First-principles data

Compound; Symmetry; Functional; Average volume per atom [Å³ per atom]
trigonal SnGe2SiO8; P3m1, trigonal; DFT (PBEsol); 21.6